First-principles data

vapor-phase conversion of Ti(CH3)Cl3 to Ti(N(CH3)2)(CH3)Cl2 by protonolysis with HN(CH3)2 (byproduct HCl)
functional: transition-state theory with Eckart tunneling on ωB97M-V//ωB97X-D3(BJ)
remark: this method missed its lab check on rates
common logarithm of the limiting high-pressure reaction probability per collision at 100 °C: -12.3
common logarithm of the limiting high-pressure reaction probability per collision at 200 °C: -10.7
common logarithm of the limiting high-pressure reaction probability per collision at 300 °C: -9.7
common logarithm of the limiting high-pressure reaction probability per collision at 400 °C: -9.0

cobalt monosilicide (space group P213, No. 198), one P atom captured by the Si monovacancy, P with 7 Co and 6 Si neighbors, including Si vacancy formation, chemical potentials from gaseous P2 for P and the pure element for Si
functional: r2SCAN+rVV10 on rescaled r2SCAN geometries
remark: not checked against measurements
E_sol (no ZPE): -0.62 eV
ZPE-corrected solution energy (ZPE from r2SCAN): -0.59 eV

tantalum(III) nitride (space group P-62m, No. 189), Pt-on-N substitution
functional: r2SCAN
remark: not checked against measurements; may not be converged with the cell's size
dissolution energy of Pt with bulk Pt and N2 as reference states: 7.94 eV

perovskite (BaZrO3)_8 cell with Y occupying 2 of the Ba positions and 1 more left vacant, most stable arrangement identified, unstressed, Pmm2 (No. 25)
functional: PBEsol
remark: not checked against measurements
frequency of the lowest optical mode at Γ in the 39-atom cell without LO-TO splitting: 62 cm^-1
highest optical phonon frequency at q = 0 (39-atom cell, no non-analytical correction): 777 cm^-1

ordered Hf0.5Zr0.5O2 (space group Pc, No. 7), defect pair of a W-on-Hf substitution and a H interstitial, total magnetization (μB): 0 for q = +3, 1 for q = +2
functional: HSE06
remark: the pair isn't bound at some charges; the host also self-traps holes; such energies were too low in their lab check
vertical transition energy for radiative hole capture, initial charge state +2: 1.93 eV
vertical photoionisation energy for hole release from charge state +3: 3.90 eV

single germanium vacancy near the boundary between SiO2 and (110) Si0.75Ge0.25 pseudomorphically strained to silicon, 2.8 Å inside the Si0.75Ge0.25 layer from interface no. 1, 4-fold Si coordination
functional: HSE06
remark: one site in one model; a metastable level; the defect moves or rebonds away from this site; a nearby site is lower; a lower state of another sort isn't counted; this method missed its lab check
+2/+1 CTL relative to the Si0.75Ge0.25 VBM: 0.02 eV
distance below the Si0.75Ge0.25 CBM of the Fermi level at which charge states +2 and +1 have equal formation energy: 0.87 eV
thermodynamic charge-state transition energy (+2/+1) measured from the valence band top of amorphous SiO2: 3.84 eV
conduction band minimum of amorphous SiO2 minus the (+2/+1) charge transition level: 3.63 eV

titanium carbosilicide (space group P63/mmc, No. 194), vacancy-mediated migration of Sb, on the Si sublattice, in a pair with one Si vacancy
functional: RPBE on r2SCAN geometries
remark: the same calculation in r2SCAN missed its lab check
E_a for diffusion at constant c_v: 0.62 eV

the gas-phase dissociative ionization e⁻ + PH(NEtMe)2 → P(NEtMe)2⁺ + H + 2 e⁻
functional: PBE0-D3(BJ)//ωB97X-D3(BJ)
remark: not checked against measurements
thermochemical threshold at 0 K: 8.49 eV

gallium zinc oxide (amorphous, 1 Ga per 2 Zn), O atom (bonded to 1 Ga and 3 Zn at 1.85 to 2.20 Å), defect-free quenched configuration #6
functional: r2SCAN
remark: such values missed their lab check; a learned potential made the glass
¹⁷O C_Q: -2.82 MHz
EFG tensor asymmetry: 0.69

rutile SnO2(110) fluorinated to a coverage of 9.3 F atoms/nm², reaction Sn(acnac)* + 3 F* → Sn vacancy + SnF3(acnac)(g) (acnac = 4-iminopent-2-en-2-olate) at a top Sn atom (originally bonded to 5 O and 1 F), cell area 1.29 nm²
functional: rev-vdW-DF2//r2SCAN+rVV10
remark: not checked against measurements; a state may be metastable; sensitive to the slab's thickness
energy change on desorption of the etch product: 4.05 eV

Ge(100)-(2×1), with one OH and one H on each dimer, and every OH on the same side of the row, after replacing 2.3 OH per nm² by F, removal of one surface atom as GeF2(g), 1.28 nm² cell
functional: HSE06//r2SCAN+rVV10
remark: not checked against measurements; an upper bound
minimum removal energy over the sites sampled, any ligands coming from the surface: 3.61 eV

bare Mo(110) surface, band of the C-H stretch of CH bonded to two C and two Mo (the lower in wavenumber of 2 such; one mode per cell) at the reacting site after the step C5H5* → C5H4* + H* (earlier: Cp is adsorbed alone), simulation cell of 1.1 nm²
functional: rev-vdW-DF2
remark: not checked against measurements; the product may have lower forms
IR band intensity per simulation cell (electric field along the surface normal): 0.1 km/mol

first intermediate species in the mechanism by which OH⁻ splits the Ge–Si linkage of Ge(SiH3)(OH)2–SiH3 (a molecular cluster model of SiGe) in water, 4 further explicit waters, etchant at 1 mol/L, associative path; at this point: adduct
functional: B3LYP-D4/C-PCM
distance between the central Ge and the leaving Si: 2.399 Å

non-centrosymmetric orthorhombic Pca21 HfO2 co-substituted with N on 1.56% of the anion positions and H on 1.56% of the anion positions, unstressed, Hf32O62NH simulation cell, polarization switching of 32 f.u. along the lowest unconstrained path identified
functional: r2SCAN+rVV10
remark: not checked against measurements
ferroelectric switching barrier: 55.4 meV per formula unit

the gas-phase dissociative electron attachment e⁻ + SbH2(NiPr2) → SbH(NiPr2) + H⁻
functional: CCSD(T)//ωB97X-D3(BJ)
remark: not checked against measurements
thermochemical threshold at 0 K: 1.87 eV

amorphous Ga2O3, O atom (bonded to 3 Ga; 3.89 Å from the defect) at interstitial H (charge -1; as a hydroxyl; nearest metals Ga at 2.3 Å, Ga at 2.3 Å, Ga at 2.4 Å, Ga at 2.5 Å and Ga at 2.9 Å)
functional: r2SCAN
remark: not checked against measurements; a learned potential made the glass; metals trap two of the electrons; includes a lasting rearrangement of the glass; without the cell's charged background, about 0.2 eV higher per unit of positive charge; with the core hole its sign may differ
O 1s binding energy shift in the initial-state approximation, relative to the O mean in the pristine film: 0.56 eV
defect-induced initial-state shift in the O 1s binding energy of the same atom: 0.07 eV